Simulation summary

PBEsol run on cubic BAs (F-43m), aluminum-on-boron substitution (Al_B), neutral finished: isotropic on-site force constant of Al = 17.0 eV/Å²
PBE0-D3(BJ) run on gas-phase reaction AlH2(EtCp) → AlH2 + EtCp (remark: not checked against measurements) finished: reaction enthalpy Δ_rH at T = 298 K = 327.2 kJ mol⁻¹, molar reaction entropy at 298 K, 1 bar = 171 J/(mol K)
RPBE on rescaled r²SCAN geometries run on RuSi (Pm-3m), self-supporting film (orientation (110), thickness 0.82 nm), 4 atomic layers, 300 K, current along [1-10] (remark: not checked against measurements) finished: ballistic-limit G/W = 6.65 G₀/nm, area-normalized ballistic conductance = 0.618 ×10¹⁵ S/m², ballistic G/A as a fraction of the bulk value = 1.40, ratio of electrical conductivity to that of the bulk for a common constant relaxation time = 0.806
PBE0-D3(BJ)//ωB97X-D3(BJ) run on the gas-phase dissociative electron attachment e⁻ + TiH4 → TiH3 + H⁻ (remark: not checked against measurements) finished: thermochemical reaction threshold ΔE(0 K) = 1.61 eV
ωB97M-V//ωB97X-D3(BJ) run on the gas-phase dissociation Si(allyl)F3⁻ → SiF3 + allyl⁻ (remark: not checked against measurements; the ion is at best metastable) finished: dissociation energy at 0 K = 2.46 eV
B3LYP-D4/C-PCM with no outer waters run on aqueous-phase [In(C6H4O2)2(H2O)2]−, octahedral, singlet, ligand bound by 4 phenolic O; ligand, in any protonation state: catecholate finished: harmonic frequency of the highest-energy normal mode = 3821 cm⁻¹
r²SCAN+rVV10 run on (0001)-oriented wurtzite-type AlN between Ti-terminated TiB2(0001) electrodes at zero bias, 8 cation planes thick, AlB2-type TiB2 strained to fit the film, abrupt single-domain model (remark: the same calculation in HSE06 missed its lab check) finished: electron SBH at the interface on the tail side of the polarization vector = 0.71 eV, φ_Bn at the interface where P points from the film into the electrode = 2.66 eV, φ_Bp at the interface where P points from the electrode into the film = 4.27 eV, depth of the valence-band maximum below the electrode Fermi level (P toward the interface) = 2.32 eV
rev-vdW-DF2 run on CH3N(CH3)CHC adsorbed on Al/Ni-terminated NiAl(110) finished: shortest C–Ni bond length between adsorbate and surface = 1.92 Å, shortest C–Al bond length between adsorbate and surface = 1.96 Å, shortest N–Al bond length between adsorbate and surface = 2.11 Å, C–C bond distance in the adsorbate = 1.39 Å, longest carbon-nitrogen bond length in the adsorbate = 1.49 Å